DFT results

dissociative electron capture by gaseous RuF₂Cl₂ to give RuFCl₂ + F⁻ by B2GP-PLYP-D3(BJ)//ωB97X-D3(BJ) (remark: not checked against measurements; a ground state's spin is unsure; an electronic state is unsure) → thermochemical threshold Eth(0 K) -0.16 eV